Computed values

Compound, Space group, Case, Functional, Remark, Result
orthorhombic CrHf2N3, Immm, +1.5% biaxial strain in the (001) plane, DFT (r2SCAN), -, longest center-to-vertex distance in the Cr coordination polyhedron 2.274 Å; ε_⊥ (normal to the (001) plane) -0.982 %
BaO2, Cmcm, -1.2% uniaxial strain along [010], DFT-PBEsol, doubtful, a-axis lattice constant 6.037 Å; b lattice parameter 7.627 Å; strain averaged over the two transverse directions 0.339 %
rhombohedral SiGe7, R3, -, WC, -, DOS near E_F (about ±0.2 eV) 0.218 states/eV per atom
Cs2La2SSe3, P3m1, "+1.5% biaxial strain in the (0001) plane, other dimensions held", DFT-PBEsol, without LO-TO splitting, highest phonon wavenumber at q = 0 (without LO–TO splitting) 218 1/cm
L21 AlCo2Cr, -, +1% biaxial strain in the (001) plane, DFT (r2SCAN), -, lowest Γ-point phonon frequency excluding acoustic modes (imaginary reported as negative) 242.1 1/cm
tetragonal YMg6Sc, P4/mmm, -, DFT (r2SCAN), -, ρ 2.406 g cm⁻³; mean nearest-neighbour distance 3.204 Å; a-axis lattice constant 6.488 Å; lattice parameter c 4.585 Å; mean Sc-site bond distance (CN = 12) 3.220 Å
Rb2CdF2I2, I4/mmm, -, B3LYP+SOC, doubtful: it relaxed to a cell whose proportions differ from the given one's by over 8%, cell volume per atom 35.3 A^3/atom
cubic Cs3SeO4H, P-43m, -, DFT-PBEsol, -, stiffness matrix element C44 10.58 GPa; Poisson's ratio (Hill) 0.280; polycrystalline longitudinal elastic wave velocity v_l 2.901 km/s; transverse sound velocity v_t of the polycrystalline aggregate 1.602 km/s; θ_D from elastic constants 182.6 K
MgTaPt2, P4/mmm, -, TPSS, -, cell volume per atom 16.0 A^3/atom
Hg3PtSn8, Pm-3m, on the lattice of Zn3PtSn8, r2SCAN+SOC, doubtful, DOS near E_F (about ±0.4 eV) 0.465 states/eV per atom
trigonal PtVS3Te, P3m1, -, r2SCAN-L, -, total magnetic moment per atom 0.21 Bohr magnetons per atom
trigonal Al2Fe7, P-3m1, at 6 GPa, hybrid DFT (HSE06), doubtful: the cell isn't fully relaxed, DOS near E_F (about ±0.2 eV) 0.312 states/eV per atom; spin polarization P close to the Fermi level -14.21 %; largest local magnetic moment (spin contribution) 2.950 μB